face-centered cubic Ni (pressure: 4.5 GPa) was studied in MEAM (force field), where its ΔH relative to the hexagonal close-packed structure equals -21.17 meV atom⁻¹.

Y in Im3̄m (pressure: 6 GPa) was studied in MEAM (force field), where its ΔH relative to the hexagonal close-packed structure equals 126.8 meV atom⁻¹.

bcc Ru (pressure: 4 GPa) was studied in MACE-MPA-0 (machine-learned potential), where its ΔH relative to the hexagonal close-packed structure equals 637.2 meV atom⁻¹.

body-centered cubic Cu (pressure: 9 GPa) was studied in SevenNet-l3i5 (machine-learned potential), where its ΔH relative to the hexagonal close-packed structure equals 29.72 meV atom⁻¹.